Calculated properties

Task: estimate the PET-MAD-S 1.6 (machine-learned potential) result for Ba₆CaAu (space group I4/mmm, no. 139).
Answer: volume 50.5 Å³/atom

Q: What does r2SCAN give for Li₇Au₂ (space group P3̄1m, no. 162)?
A: The formation energy is -0.26 eV/atom.

Q: What does HSE12s+SOC give for VCo₄Si₅ (space group P3m1, no. 156)?
A: The density of states within about 0.2 eV of the Fermi level is 0.337 states/eV per atom.

Q: What does r2SCAN+rVV10 give for TaNbCo (space group P4/nbm)?
A: The volume is 15.2 Å³/atom.

Q: What does HSE06 give for PbGe₁₄Si (space group P3m1, no. 156)?
A: The density of states within about 0.4 eV of the Fermi level is 0.070 states/eV per atom.

Task: estimate the r2SCAN result for GaAl₄P₅ (space group I4̄m2, no. 119) (on the lattice of GaAl4As5).
Answer: bulk modulus 55 GPa

Q: What does PBEsol+U give for SrAu₂O₂ (space group I4₁/amd, no. 141)?
A: The calculated band gap is 1.47 eV.

Task: estimate the PBEsol result for MgCd₃S₂Se₂ (space group R3m, no. 160).
Answer: bulk modulus 55 GPa

Q: What does PET-OMat-S (machine-learned potential) give for MnPdPtNi (space group Pmmm)?
A: The shear modulus (Hill average) is 73.84 GPa, the Young's modulus (Hill average) is 191.1 GPa, the Poisson's ratio (Hill average) is 0.294, the longitudinal speed of sound in a polycrystal is 4.516 km/s, the transverse speed of sound in a polycrystal is 2.438 km/s and the elastic Debye temperature is 337.2 K.

Q: What does r2SCAN+D3(BJ) give for InAlPAs (space group P3m1, no. 156) (+1.5% uniaxial strain along [1-100])?
A: The volume is 24.0 Å³/atom.

Q: What does HSE06 give for MgCdHg₂Se₄ (space group R3m, no. 160) (R3m order with 20% unlike pairs)?
A: The calculated band gap is 0.72 eV.

Task: estimate the r2SCANh result for orthorhombic BaSi2 (space group Pnma) (+2.4% biaxial strain in the (100) plane).
Answer: calculated band gap 1.45 eV
In experiments on unstrained BaSi2 (Pnma), the band gap is 1.3 eV.

Task: estimate the r2SCAN+D3(BJ) result for TiMo2S2Se4 (space group P3m1) (-1% uniaxial strain along [1-100]).
Answer: lattice constant a 3.289 Å, lattice constant c 19.46 Å, density 5.609 g/cm³, mean distance to the nearest neighbour 2.486 Å, shortest distance from S to its first shell of neighbours 2.420 Å and longest distance from S to its first shell of neighbours 2.430 Å

Task: estimate the r2SCAN result for Li₂Si₃O₇ (space group Pbcm, no. 57) (+1.6% uniaxial strain along [100], other dimensions held) (remark: doubtful).
Answer: hole mass (harmonic mean over directions) 4.537 m_e

Task: estimate the HSE06+D3 result for As₂S₃ (space group P1̄, no. 2) (+1% biaxial strain in the (001) plane).
Answer: calculated band gap 2.81 eV
Measurements on unstrained As2S3 (amorphous) find an optical gap of 2.32 eV (298 K, Tauc gap).

Q: What does TASK give for AlGaNb₂O₈ (space group Cm, no. 8)?
A: The calculated smallest direct gap is 4.748 eV.